Calculated properties

1. pristine copper (111) substrate, Cl atom (bonded to 3 Cu of the surface) of reacted SiCl4 (split into Cl3Si (on Cu) and Cl (on Cu)), θ = 1.14 nm⁻²: r²SCAN on r²SCAN+rVV10 geometries (remark: other products may be lower) Bader charge of Cl (ground state) -0.53 e, Bader charge of Cl (with the core hole, counting its charge) -0.02 e, adsorbate's gain of Bader electrons with the core hole (which overstates the charge transfer) 0.56
2. 0.5 ML O(3-fold hollow)/Mo(110)-(2×1), Cl atom (in Cl3Ti; bonded to Ti, and to 2 Mo of the surface) of the adsorbed product of the step TiCl4 → TiCl3* + Cl*, θ = 0.89 nm⁻²: r²SCAN on r²SCAN+rVV10 geometries (remark: the product may have lower forms) Bader charge of Cl (ground state) -0.60 e, Bader charge of Cl (with the core hole, counting its charge) -0.04 e, adsorbate's gain of Bader electrons with the core hole (which overstates the charge transfer) 0.61
3. pristine ruthenium (0001) substrate, Cl atom (bonded to 3 Ru of the surface) of reacted AlMeCl2 (split into CH3AlCl (on Ru) and Cl (on Ru)), θ = 0.99 nm⁻²: r²SCAN on r²SCAN+rVV10 geometries (remark: other products may be lower) Bader charge of Cl (ground state) -0.47 e, Bader charge of Cl (with the core hole, counting its charge) -0.03 e, adsorbate's gain of Bader electrons with the core hole (which overstates the charge transfer) 0.60
4. α-Al2O3 in R-3c, Cl on O's site next to N on O's site, charge +2, atom: Cl with 1 N at 1.80 Å and 3 Al at 2.14 to 2.30 Å, part of the defect: DFT-r2SCAN Bader charge of Cl (ground state) -0.43 e
5. OH-terminated α-cristobalite SiO<sub>2</sub>(101) bearing 4.9 single Si–OH groups per square nanometer, Cl atom (in CH3Cl3Mo; bonded to Mo; one of 3 alike) of the adsorbed product of the step O-MoCl4* + AlMe3 → O-MoMeCl3* + AlMe2Cl (earlier: MoCl5 binds at O-H and loses Cl as HCl), θ = 0.61 nm⁻²: r²SCAN on r²SCAN+rVV10 geometries (remark: the product may have lower forms) Bader charge of Cl (ground state) -0.45 e, Bader charge of Cl (with the core hole, counting its charge) 0.11 e, adsorbate's gain of Bader electrons with the core hole (which overstates the charge transfer) 0.15, range of the initial-state Cl 2p3/2 shifts over the like atoms (highest less lowest) 0.34 eV
6. NH<sub>2</sub>- and H-passivated Si(100)-2×1 (one of each per dimer, NH<sub>2</sub> lining one side of the row and H the other), Cl atom (bonded to Si of the surface; accepting an H bond from N) of reacted SiH2Cl2 (split into ClH4NSi (with NH2 from the slab, with no bond to the surface) and Cl (on Si)), θ = 0.85 nm⁻²: r²SCAN on r²SCAN+rVV10 geometries (remark: other products may be lower) Bader charge of Cl (ground state) -0.78 e, Bader charge of Cl (with the core hole, counting its charge) -0.04 e, adsorbate's gain of Bader electrons with the core hole (which overstates the charge transfer) 0.22
7. hydroxylated monoclinic HfO2(-111), with 2.3 terminal OH and 2.3 bridging OH per nm², Cl atom (in C3H7Cl2Si; bonded to Si, and to Hf of the surface; one of 2 alike) of the adsorbed product of the step O-H* + Si(nPr)Cl3 → O-Si(nPr)Cl2* + HCl, coverage 0.76 per nm²: r²SCAN on r²SCAN+rVV10 geometries (remark: the product may have lower forms) Bader charge of Cl (ground state) -0.73 e, Bader charge of Cl (with the core hole, counting its charge) -0.01 e, adsorbate's gain of Bader electrons with the core hole (which overstates the charge transfer) 0.20, range of the initial-state Cl 2p3/2 shifts over the like atoms (highest less lowest) 0.18 eV
8. TiN(111) covered by 2/3 ML O + 1/3 ML OH, both on the N sites that continue the bulk lattice, Cl atom (bonded to Al; accepting an H bond from O) of intact adsorbed AlMe2Cl, θ = 1.08 nm⁻²: r²SCAN on r²SCAN+rVV10 geometries (remark: an idealized termination) Bader charge of Cl (ground state) -0.79 e
9. clean RuAl(110) surface, Cl atom (in AlCl2; bonded to Al, and to Ru of the surface) of reacted AlCl3 (split into AlCl2 (on Ru) and Cl (on Al and Ru)), θ = 1.00 nm⁻²: r²SCAN on r²SCAN+rVV10 geometries (remark: other products may be lower) Bader charge of Cl (ground state) -0.71 e, Bader charge of Cl (with the core hole, counting its charge) -0.10 e, adsorbate's gain of Bader electrons with the core hole (which overstates the charge transfer) 0.64
10. pristine iridium (111) substrate, Cl atom (bonded to Ta, and to Ir of the surface; one of 4 alike) of intact adsorbed TaCl5, θ = 0.98 nm⁻²: r²SCAN on r²SCAN+rVV10 geometries Bader charge of Cl (ground state) -0.46 e, Bader charge of Cl (with the core hole, counting its charge) 0.00 e, adsorbate's gain of Bader electrons with the core hole (which overstates the charge transfer) 0.67, range of the initial-state Cl 2p3/2 shifts over the like atoms (highest less lowest) 0.30 eV
11. amorphous InGaZnO<sub>4</sub> with 6.9 OH groups/nm², Cl atom (bonded to In, and to In of the surface) of intact adsorbed InCl3, θ = 0.86 nm⁻²: r²SCAN on r²SCAN+rVV10 geometries (remark: one small patch, and a learned potential made the glass; the surface is metastable, as it has a lower form; partly dissociated, with a bond stretched by over 18%; a bond of the surface opens) Bader charge of Cl (ground state) -0.64 e, Bader charge of Cl (with the core hole, counting its charge) 0.04 e, adsorbate's gain of Bader electrons with the core hole (which overstates the charge transfer) 0.25